Calculated properties

Formula & Symmetry & System & Method & Remark & Result & measured \\
\hline
TiVO4(100) surface & I-4m2, no. 119 & 3.8-Å-thick slab & DFT-PBEsol & - & density of states N(E) averaged over approximately E_F ± 0.2 eV 0.586 states/eV per atom; DOS spin polarization near E_F 79.97 %; maximum local spin moment 0.683 Bohr magnetons & - \\
W3Ge2Si4 & C2/m & (110) surface, 7.6 Å film & DFT (LDA) & - & density of states N(E) averaged over approximately E_F ± 0.2 eV 0.471 states/eV per atom & - \\
Ti2PtAu & P4/mmm & - & DFT-PBEsol & - & density of states N(E) averaged over approximately E_F ± 0.2 eV 1.207 states/eV per atom & - \\
B4N2AsP(11-20) surface & R3m, no. 160 & 4.5-Å-thick slab & DFT-PBE & - & density of states N(E) averaged over approximately E_F ± 0.2 eV 0.154 states/eV per atom & - \\
rock-salt titanium mononitride(110) surface & Fm-3m, no. 225 & 9.0-Å-thick slab & PW91 & - & density of states N(E) averaged over approximately E_F ± 0.2 eV 0.406 states/eV per atom & - \\
B2 AlRu(110) surface & - & 6.4-Å-thick slab & DFT-PBE & - & density of states N(E) averaged over approximately E_F ± 0.2 eV 0.942 states/eV per atom & - \\
bcc elemental iron & - & - & LDA (VWN) & - & density of states N(E) averaged over approximately E_F ± 0.2 eV 1.002 states/eV per atom; average v_F 3.958 10⁵ m/s; DOS spin polarization near E_F 44.49 %; maximum local spin moment 2.165 Bohr magnetons & ordered moment = 2.2 μB (bcc, for Fe, 0 K, neutron diffraction) \\
face-centered cubic ruthenium metal(001) surface & - & 5.6-Å-thick slab & PBE+SOC & - & density of states N(E) averaged over approximately E_F ± 0.2 eV 1.632 states/eV per atom & - \\
C40 tantalum disilicide(0001) surface & P6222, no. 180 & 6.6-Å-thick slab & DFT-PBEsol & - & density of states N(E) averaged over approximately E_F ± 0.2 eV 0.858 states/eV per atom & - \\
Ge2Sn & P-3m1 & (10-11) surface, 7.0 Å film, hydrogen-capped & DFT-PBE & - & density of states N(E) averaged over approximately E_F ± 0.2 eV 0.041 states/eV per atom & - \\
AlB2-type HfB2 & P6/mmm & (11-20) surface, 9.4 Å film & DFT (LDA) & - & density of states N(E) averaged over approximately E_F ± 0.2 eV 0.483 states/eV per atom & - \\
full-Heusler Ru2TiSn & - & - & WC & doubtful & density of states N(E) averaged over approximately E_F ± 0.2 eV 0.159 states/eV per atom & - \\
Fe2PtPd & Pmmm, no. 47 & - & DFT-PBEsol & - & density of states N(E) averaged over approximately E_F ± 0.2 eV 0.649 states/eV per atom; average v_F 4.434 10⁵ m/s; DOS spin polarization near E_F -44.32 %; VRH shear modulus G 99.32 GPa; Young's modulus (Voigt–Reuss–Hill average) 257.9 GPa; maximum local spin moment 2.861 Bohr magnetons & - \\
NiTi2 & - & (111)-oriented film, ~10 Å thick, outermost Ti replaced by W & DFT-PBE & - & density of states N(E) averaged over approximately E_F ± 0.2 eV 1.267 states/eV per atom & - \\
Ta2WMoN4 & Cm, no. 8 & - & DFT-r2SCAN & - & density of states N(E) averaged over approximately E_F ± 0.2 eV 0.653 states/eV per atom & - \\
NiZn & - & (110)-oriented film, ~8 Å thick, outermost Zn replaced by Pt & DFT-PBE & doubtful & density of states N(E) averaged over approximately E_F ± 0.2 eV 1.185 states/eV per atom; DOS spin polarization near E_F -31.11 % & - \\